With GGA-PBEsol, we obtain for GaInBa10 (I4/mmm) a DOS within ~0.4 eV of E_F of 1.394 states/eV per atom, an isotropic shear modulus μ (Hill approximation) of 7.40 GPa, an isotropic Young's modulus in the Voigt–Reuss–Hill (VRH) scheme of 18.03 GPa, a maximum zone-centre phonon frequency ω_max of the modelled cell of 104.5 cm⁻¹, an energy relative to the composition-weighted average of Ba5Ga and Ba5In in their P4/mmm forms of 3.919 meV atom⁻¹ and a Poisson's ratio (Hill) of 0.218.
With DFT-LDA, we obtain for B4Al2PSb5 (P3m1) a DOS within ~0.4 eV of E_F of 0.133 states/eV per atom.
Calculations on ZrVN2 (P-6) with HISS yield a DOS within ~0.4 eV of E_F of 0.306 states/eV per atom.
Calculations on CuSrBaO2Se (I4/mmm) ((001) in-plane biaxial strain of +1.5%) with HSEsol yield a DOS within ~0.4 eV of E_F of 0.244 states/eV per atom, a strain-induced change in total energy of 5.620 meV atom⁻¹ and an average in-plane stress (tensile positive) of 3.166 GPa.
Calculations on Pt4ScHfMg2Sr2 (C222) with LAK yield a DOS within ~0.4 eV of E_F of 0.511 states/eV per atom.
With WC, we obtain for LaO (lanthanum monoxide) (Fm-3m) (remark: doubtful) a DOS within ~0.4 eV of E_F of 0.408 states/eV per atom.
With r²SCAN, we obtain for CuIn2Sn2 (Fmm2) (remark: doubtful: it relaxed to a cell whose proportions differ from the given one's by over 8%) a DOS within ~0.4 eV of E_F of 0.440 states/eV per atom and a maximum zone-centre phonon frequency ω_max of the modelled cell of 141.4 cm⁻¹.
With r²SCAN, we obtain for CuPtTi4 (Cmmm) a DOS within ~0.4 eV of E_F of 0.760 states/eV per atom and a maximum zone-centre phonon frequency ω_max of the modelled cell of 326.6 cm⁻¹.